crystal & space group & case & theory & theoretical largest gap near E$_{F}$ [eV] & theoretical electronic gap between occupied and empty levels [eV] \\
\hline
Al$_{2}$BiLaO$_{6}$ & R3, No. 146 & neutral O vacancy defect (VO) (site 2 of 2), calculated in a cell of 40 atoms & HSE & 2.334 & 2.334 \\
CdSb$_{2}$Se$_{4}$ & C2/m, No. 12 & Sb-site Hf (HfSb), 1 out of 12 & HSE06+D3(BJ) & 0.859 & 0.000 \\